First-principles data

(100) germanium with a 2×1 dimer reconstruction and every dimer atom singly Cl-terminated, etch step (*Ge)2GeCl2 + H2O(g) → (*Ge)GeCl2(OH) + *GeH (H2O breaking the Ge-Ge back bond; once the site has reacted with 1 Cl2), cell area 1.28 nm² / r²SCAN+rVV10 (remark: this method missed its lab check on barriers; a higher saddle may lie on the way; includes the strain of a crowded layer; the saddle covers only a later part of the step) / activation barrier relative to the adsorbed reactants: 0.59 eV / relative TS energy (separated reactants = 0): 0.13 eV / effective barrier (largest energy rise from an earlier to a later state along the pathway): 0.59 eV
elementary step Rh(CH$_2$CHCH$_2$)(CO)$_2$* + H* → Rh(CO)$_2$* + CH$_3$CHCH$_2$* on Rh(100) / optB88-vdW//rev-vdW-DF2 (remark: the same calculation in rev-vdW-DF2 missed its lab check; the saddle is only one stage's, and another may be higher; DFT didn't follow the whole path) / activation barrier from reactants adsorbed at infinite separation: 0.75 eV